Calculated properties

When tetragonal CsO2 (space group I4/mmm) (+1.2% biaxial strain in the (001) plane) is calculated with WC (remark: doubtful: the average over energy may be far from the value at the Fermi level itself, and can even change the other way), the density of states within about 0.2 eV of the Fermi level is 2.289 states/eV per atom.
When Hg4PbTe5 (space group I-4m2, no. 119) is calculated with DFT-PBEsol (remark: doubtful: the gap is so narrow that the bands may be crossed or inverted), the computed smallest direct gap is 0.073 eV.
We ran MS-B86bl on Hf2PtSe4Te2 (space group Cm) and found that its hole mass (harmonic mean over directions) is 0.364 m_e.
We ran DFT-PBEsol on TiZrSi (space group P-62m, no. 189) (remark: without LO-TO splitting) and found that its top optical phonon is 431 cm-1.
We ran hybrid DFT (HSE06) on neptunium trichloride (NpCl3) (space group P6_3/m, no. 176) (uniaxially strained by +1.5% along [0001]) and found that its computed band gap is 3.15 eV.
When MnP-type molybdenum monoarsenide is calculated with rev-vdW-DF2, the density of states within about 0.2 eV of the Fermi level is 0.610 states/eV per atom.
We ran vdW-DF2 on FeB2 (space group P6/mmm) (remark: doubtful: it relaxed to a cell whose proportions differ from the given one's by over 8%) and found that its net moment is 0.24 μB/atom.
We ran hybrid DFT (HSE06) on MoW6Ta (space group P4/mmm, no. 123) and found that its density of states within about 0.2 eV of the Fermi level is 0.303 states/eV per atom.